First-principles data

1. rutile germania (P42/mnm), N-for-O substitution, charge +2, spin 1/2, about C1 symmetry, nucleus: Ge with 5 O at 1.76 to 2.18 Å and 1 N at 1.86 Å, 1.86 Å from the atom with the most spin: HSE06 (remark: this charge is never the stable one; the sign means little, as η is near 1) quadrupole coupling eQVzz/h of ⁷³Ge 32.0 MHz, field-gradient asymmetry η 0.93